Computed values

Within PBEsol, C diffusion along the Σ5 (310)[001] symmetric tilt grain boundary in bcc Mo (remark: the same calculation in r2SCAN missed its lab check) is found to have an energy of substitutional C relative to the lowest-energy C configuration there of 2.38 eV and an interstitial C energy relative to the most stable C site there of 0.00 eV.

Within r²SCAN, grain boundary diffusion of C in bcc Nb along the Σ5(310)[001] symmetric tilt boundary (remark: this method missed its lab check) is found to have an energy of substitutional C relative to the lowest-energy C configuration there of 1.90 eV and an interstitial C energy relative to the most stable C site there of 0.00 eV.

carbon grain-boundary diffusion along the CSL Σ5 (210)[001] symmetric tilt boundary in face-centred cubic rhodium was studied in RPBE (remark: the same calculation in r2SCAN missed its lab check), where its energy of substitutional C relative to the lowest-energy C configuration there equals 1.23 eV and its interstitial C energy relative to the most stable C site there equals 0.00 eV.

Within r²SCAN, C diffusion along the coincidence interface of Rh(111) with Al-terminated α-Al2O3(0001) (domain-matched at 3:1 surface unit cells, 30° twist, Al₂O₃ carrying strains of -2.2% and -2.2%) (remark: this method missed its lab check; an idealized interface; the cell's two interfaces act on each other across the thin layer) is found to have an energy of substitutional C relative to the lowest-energy C configuration there of 0.39 eV and an interstitial C energy relative to the most stable C site there of 0.00 eV.

C diffusion along the coincidence interface of Rh(111) with N-terminated TiN(111) (matched at 16:13 surface cells, rotated by 13.9°, TiN strained by -0.4% and -0.4%) was studied in r²SCAN (remark: this method missed its lab check; an idealized interface), where its energy of substitutional C relative to the lowest-energy C configuration there equals 0.04 eV and its interstitial C energy relative to the most stable C site there equals 0.00 eV.